- Sc₂Sr₃Si₃O₁₂ [Ia3̄d]: r2SCAN Sc 3d PDOS per atom integrated over occupied states 1.2, mean energy of the filled scandium 3d states measured from the valence band edge -2.54 eV, Si 3p PDOS per atom integrated over occupied states 0.9, mean energy of the filled silicon 3p states measured from the valence band edge -3.64 eV, O 2p PDOS per atom integrated over occupied states 5.2, mean energy of the filled oxygen 2p states measured from the valence band edge -1.95 eV
- NaAu(NO3)4 [P21/c]: r2SCAN Au 5d PDOS per atom integrated over occupied states 8.9, mean energy of the filled gold 5d states measured from the valence band edge -3.27 eV, N 2p PDOS per atom integrated over occupied states 1.8, mean energy of the filled nitrogen 2p states measured from the valence band edge -7.60 eV, O 2p PDOS per atom integrated over occupied states 4.4, mean energy of the filled oxygen 2p states measured from the valence band edge -3.15 eV
- PdLi₂TeO₆ [Pnn2]: r2SCAN O 2p PDOS per atom integrated over occupied states 5.0, mean energy of the filled oxygen 2p states measured from the valence band edge -2.93 eV
- GaPSe₂S₂ [C2]: r2SCAN+rVV10 Ga 4s PDOS per atom integrated over occupied states 1.0, mean energy of the filled gallium 4s states measured from the valence band edge -7.50 eV, Ga 4p PDOS per atom integrated over occupied states 1.7, P 3p PDOS per atom integrated over occupied states 2.9, Se 4p PDOS per atom integrated over occupied states 4.3, mean energy of the filled selenium 4p states measured from the valence band edge -2.30 eV
- AlTiZrSc [P4/nmm]: r2SCAN Al 3p PDOS per atom integrated over occupied states 2.5, centroid of the occupied Al 3p PDOS (E_F = 0) -2.24 eV
- SnInF₆ [Fm3̄m]: r2SCAN Sn 5p PDOS per atom integrated over occupied states 0.7, centroid of the occupied Sn 5p PDOS (E_F = 0) -7.85 eV, F 2p PDOS per atom integrated over occupied states 5.6, centroid of the occupied F 2p PDOS (E_F = 0) -6.47 eV
- GaIrTh [P6̄2m]: r2SCAN Th 6d PDOS per atom integrated over occupied states 2.7, centroid of the occupied Th 6d PDOS (E_F = 0) -2.91 eV, Th 5f PDOS per atom integrated over occupied states 0.6, centroid of the occupied Th 5f PDOS (E_F = 0) -2.00 eV, Ir 5d PDOS per atom integrated over occupied states 7.9, centroid of the occupied Ir 5d PDOS (E_F = 0) -2.87 eV
- NbTiHf [C2/m]: r2SCAN Hf 5d PDOS per atom integrated over occupied states 3.0, centroid of the occupied Hf 5d PDOS (E_F = 0) -1.52 eV, Ti 3d PDOS per atom integrated over occupied states 2.8, centroid of the occupied Ti 3d PDOS (E_F = 0) -1.18 eV, Nb 4d PDOS per atom integrated over occupied states 4.4, centroid of the occupied Nb 4d PDOS (E_F = 0) -1.59 eV
- GaRuCoGe [F4̄3m]: r2SCAN Co 3d PDOS per atom integrated over occupied states 8.0, centroid of the occupied Co 3d PDOS (E_F = 0) -2.00 eV, Ru 4d PDOS per atom integrated over occupied states 7.6, centroid of the occupied Ru 4d PDOS (E_F = 0) -2.84 eV, Ga 4s PDOS per atom integrated over occupied states 1.1, centroid of the occupied Ga 4s PDOS (E_F = 0) -7.95 eV
- PbInBa₂P [P2₁/m]: r2SCAN+rVV10 Ba 5p PDOS per atom integrated over occupied states 6.0, centroid of the occupied Ba 5p PDOS (E_F = 0) -13.83 eV, In 5s PDOS per atom integrated over occupied states 1.2, centroid of the occupied In 5s PDOS (E_F = 0) -5.88 eV, In 5p PDOS per atom integrated over occupied states 2.1, Pb 6s PDOS per atom integrated over occupied states 1.6
- Na₃B₆O₁₀Br [Pnma]: r2SCAN B 2p PDOS per atom integrated over occupied states 1.1, mean energy of the filled boron 2p states measured from the valence band edge -5.79 eV, O 2p PDOS per atom integrated over occupied states 4.9, mean energy of the filled oxygen 2p states measured from the valence band edge -3.70 eV, Br 4p PDOS per atom integrated over occupied states 5.7, mean energy of the filled bromine 4p states measured from the valence band edge -0.28 eV
- Zn₅MgBa₂ [P1]: r2SCAN Ba 5p PDOS per atom integrated over occupied states 6.0, centroid of the occupied Ba 5p PDOS (E_F = 0) -14.08 eV, Zn 3d PDOS per atom integrated over occupied states 10, centroid of the occupied Zn 3d PDOS (E_F = 0) -7.35 eV